CdInGaSe4 in I-4 was studied in r²SCAN+rVV10, where its static permittivity equals 10.2. Within linear response in r²SCAN, AgAu2 in I4/mmm, tetragonal is found to have an electron-phonon coupling λ in r2SCAN of 0.20. Within G0W0 with spin-orbit coupling, Na4BaP2 in R-3m, rhombohedral is found to have a calculated band gap of 1.97 eV. Within r²SCAN+rVV10, averaged at 300 K, CsSnI3 in P4/mbm is found to have a mean hole mass of 0.08 mₑ. Within Boltzmann equation in PET-MAD, on a structure that the potential relaxed and DFT didn't, Cs2Na2TiTe4 in P4_2/mcm, tetragonal (temperature: 300) is found to have a share of the lattice thermal conductivity that is tunnelling between modes at 300 K by the Boltzmann equation in a learned potential of 35 %, a share of the heat-carrying phonons' scattering that is by four-phonon collisions at 300 K by the Boltzmann equation in a learned potential of 23 % and a free path beyond which half of the heat is carried at 300 K by the Boltzmann equation in a learned potential of 3.0 nm. Within DFT (r2SCAN), gurimite (Ba3V2O8) is found to have a density-of-states mass of the electrons of 5.15 mₑ, an electron mass in the lightest direction of 2.19 mₑ, an electron mass in the heaviest direction of 2.92 mₑ, an electrons' distance to the next band at their edge of 0.36 eV, a density-of-states mass of the holes of 5.61 mₑ and a hole mass in the lightest direction of 2.21 mₑ. Li2BC in R3m, rhombohedral was studied in anisotropic Eliashberg theory in PBEsol, where its superconducting temperature by anisotropic Eliashberg theory equals 0.0 K. LiInTe2 in P3m1, trigonal was studied in derived from perturbation theory for the dielectric response (r²SCAN), where its largest principal refractive index equals 3.10 and its mean Born charge of In equals 3.51 e. Within DFT-PBEsol, BaNiBeP2 in I-4m2, tetragonal is found to have an energy of formation of -0.76 eV/atom. ZrRe in Pm-3m was studied in r²SCAN+rVV10, where its share of sunlight that a flat surface absorbs equals 35 %, its plasmonic quality −ε1/ε2 at 633 nm equals 0.00, its reflectance at 633 nm equals 36 %, its transmittance of daylight through a film 10 nm thick equals 34 %, its contrast of the reflectance between polarisations at 633 nm equals 0 points and its mean ε2 of the transitions between bands from 800 to 2500 nm equals 23.5. Within DFT (r2SCAN), Os2BeSi in P4/mmm, tetragonal is found to have a root-mean-square Fermi velocity of 8.30 10⁵ m/s. Within r²SCAN+rVV10, K2Sc2Se3S in P2_1/m, monoclinic is found to have a Fröhlich coupling α of the holes of 1.51, a binding of the holes' large polaron of 53.6 meV, a mean energy of the longitudinal polar phonons of 35 meV and a static permittivity behind the polarons of 13.1. Rb2MnGeCl6 in Amm2 was studied in r²SCAN+rVV10, where its calculated band gap equals 1.95 eV. AlSeBr in Pca2_1, orthorhombic was studied in hybrid DFT (HSE06), where its calculated band gap equals 4.51 eV. Within DFT (r2SCAN), Ca2MgNi3N3 in P-62m, hexagonal is found to have a mean linear thermal expansion at 300 K in the full quasi-harmonic approximation by r2SCAN of 6.1 10⁻⁶/K and a share of the positive part of the expansion at 300 K that modes with a negative Grüneisen parameter cancel, by r2SCAN of 21 %. Within DFT (r2SCAN), SrCa2N2 in P-3m1, trigonal is found to have a volume of 18.5 Å³/atom.